First-principles data

formula & theory & remark & Schottky barrier height for electrons [eV] & Schottky barrier height for holes [eV] \\
\hline
cubic MgIn$_2$S$_4$(100) contacted by cubic Al(100) & r2SCAN+rVV10 with HSE06 band edges & this method failed a lab check: a barrier's change between two metals on one substrate & 0.172 & 2.55 \\